formula  space group  method  computed E_gap [eV]
Cd3Te2Cl2  I2_13, No. 199  HSE06 hybrid DFT  2.55